Computed values

vdW-DF2 predicts that LaY₃C₈ (Immm) (remark: doubtful: it includes the strain energy of another functional's geometry) has an energy of mixing from YC2 and LaC2 in the I4/mmm structure of 29.59 meV/atom.